Computed values

Calculations on tetragonal Ti4NbW3Cu4 (I4mm, no. 107) with r2SCAN yield an atomic volume of 14.8 A^3/atom.